Computed values

At the HSE06 on r2SCAN geometries level, an O atom (bonded to 2 In, 1 Ga and 1 Zn; to 2 In and 1 Ga without the defect; 3.98 Å from the defect) at an O vacancy (charge +2; the missing O was bonded to 1 In, 1 Ga and 2 Zn; nearest metals Zn at 2.1 Å, Zn at 2.2 Å, Ga at 2.2 Å, In at 2.3 Å and Ga at 2.9 Å) in InGaZnO₄ quenched into the amorphous state at 3 K ps⁻¹ (remark: such values missed their lab check; a learned potential made the glass) shows a quadrupole coupling C_Q of ¹⁷O of 4.85 MHz.